formula; symmetry; case; theory; remark; result
ordered InSe0.5S0.5; P-6m2, No. 187; -; PBE+D3(BJ); -; computed band gap 0.5 eV
Zn2SnSiO6; R3, No. 146; -; PBE+U; -; electron effective mass 0.26 m_e
ordered GaAs0.5Sb0.5; Pmm2, No. 25; -; PBEsol; doubtful; "density of states within about 0.2 eV of the Fermi level 0.356 states/eV per atom; mean Fermi velocity 10.43 10⁵ m/s"
Pb2ZrNbO6; P4mm, No. 99; -1.2% biaxial strain parallel to (001); r2SCAN; -; "density of states within about 0.2 eV of the Fermi level 0.259 states/eV per atom; energy relative to the unstrained cell 2.844 meV/atom; mean in-plane stress, positive in tension -2.495 GPa"
silver aluminium oxide; I4mm, No. 107; under 8 GPa; PBE+D3(BJ); -; "density of states within about 0.2 eV of the Fermi level 0.215 states/eV per atom; mean Fermi velocity 3.286 10⁵ m/s"
Sc4TiN4P; Cm; -4.5% biaxial strain in the (100) plane; LDA; -; density of states within about 0.2 eV of the Fermi level 0.207 states/eV per atom
1T-stannic selenide; P-3m1, No. 164; +1% biaxial strain parallel to (0001); PBEsol+D3(BJ); without LO-TO splitting; highest zone-center phonon 238 cm-1
In3Ga2AlAs6; C222, No. 21; -; PET-OMAD-S (machine-learned potential); -; "shear modulus (Hill average) 29.07 GPa; Young's modulus (Hill average) 74.82 GPa; Poisson's ratio (Hill average) 0.287; Vickers hardness (empirical estimate) 4.389 GPa; longitudinal speed of sound in a polycrystal 4.315 km/s; transverse speed of sound in a polycrystal 2.358 km/s"